Computed values

## bare Ta(110), N atom (bonded to 5 Ta of the surface) of adsorbed atomic N, coverage 0.81 per nm²
r2SCAN+rVV10 results
shortest N–Ta bond length to the surface: 2.02 angstrom
d_max(N–Ta_surf): 2.43 angstrom
z coordinate relative to the highest non-hydrogen atom of the slab without adsorbate: 0.3 angstrom